Computed values

Crystal, Space group, System, Method, Result
Nb5Ti2B, "Cmcm, orthorhombic", -, GGA-PBEsol, net magnetization 0.00 μB per atom
PtCaO3, "Cmcm, orthorhombic", temperature: 300, HSE, "lattice thermal conductivity (LTC) along the highest-LTC direction, HSE06-BTE, 300 K 46.27 W/m-K; average isotopically pure lattice thermal conductivity at 300 K (BTE, HSE06) 27.18 W/m-K; four-phonon scattering fraction for heat-carrying phonons at 300 K (BTE, HSE06) 5.0 %; phonon mean free path at 50% cumulative lattice thermal conductivity at 300 K (BTE, HSE06) 46.9 nm; lattice contribution to the a-axis thermal conductivity at 300 K (HSE06 + BTE) 46.27 W/m-K; HSE06 phonon thermal conductivity in the b direction at 300 K from Boltzmann transport theory 11.51 W/m-K"